Simulation summary

Q: What does DFT-r2SCAN give for an isolated Al solute atom in Ru (remark: it replaces Ru)?
A: The heat of solution from its element is -0.68 eV, the heat of solution at saturation is 0.75 eV, the change of volume is 0.7 Å³ per solute atom and the strongest binding with a neighbouring vacancy is 0.21 eV.